Calculated properties

Task: estimate the HSE06 on r²SCAN geometries result for an O atom (bonded to 1 In, 1 Ga and 1 Zn at 1.82 to 2.05 Å) (the lower in coupling of 2 such) in a-InGaZnO₄ (low density, 5.24 g/cc) (sample 5, generated by quenching, no defect introduced) (remark: such values missed their lab check; a learned potential made the glass; the sign means little, as η is near 1).
Answer: ¹⁷O quadrupolar coupling constant C_Q -4.38 MHz